First-principles data

Within r2SCAN meta-GGA, tetragonal Sn₃ZnMg₄ (110) in #123 (11.3 Å film) is found to have a density of states within about 0.2 eV of the Fermi energy of 0.406 states/eV per atom.

Sc2SnN in P63/mmc was studied in PET-OMat-S (machine-learned potential), where its bulk modulus B0 equals 104 GPa.